Calculated properties

LiRhSi2 in P4/nmm / SevenNet-l3i5 (machine-learned potential) / lowest optical phonon at the zone centre (negative if imaginary) 84.17 cm⁻¹
Mg2Fe10As3P in C2 / MACE-MPA-0 (machine-learned potential) (remark: doubtful: it relaxed to a cell whose proportions differ from the given one's by over 8%) / lowest optical phonon at the zone centre (negative if imaginary) 36.18 cm⁻¹
half-Heusler ZrPdPb in F4̄3m, No. 216 / DFT (LDA) (remark: doubtful: the cell isn't fully relaxed) / lowest optical phonon at the zone centre (negative if imaginary) 153.3 cm⁻¹
ZrPd in P4/nmm, No. 129 / PET-MAD-S 1.6 (machine-learned potential) / lowest optical phonon at the zone centre (negative if imaginary) 93.44 cm⁻¹
Tl₂LiAlH₆ in Fm3̄m, No. 225 / SevenNet-l3i5 (machine-learned potential) / lowest optical phonon at the zone centre (negative if imaginary) -111.2 cm⁻¹
WAgCoCu in F-43m / MACE-MPA-0 (machine-learned potential) / lowest optical phonon at the zone centre (negative if imaginary) 98.23 cm⁻¹
Ca₂Ir₃Si in R3̄m, No. 166 / MACE-MPA-0 (machine-learned potential) / lowest optical phonon at the zone centre (negative if imaginary) 53.38 cm⁻¹
SrLiBi in P-6m2 / PET-MAD-S 1.6 (machine-learned potential) / lowest optical phonon at the zone centre (negative if imaginary) 78.34 cm⁻¹